Simulation summary

At the MS1 level, a neutral Ta-on-Hf antisite (next to 4 C and 2 N) in Hf2Ta2C3N (space group Pmmm) (32-atom cell) shows a density of states within about 0.4 eV of the Fermi level of 0.247 states/eV per atom. At the r2SCAN-L level, PdIr₂Si₂ (space group P4/mbm, #127) shows a density of states within about 0.4 eV of the Fermi level of 0.340 states/eV per atom.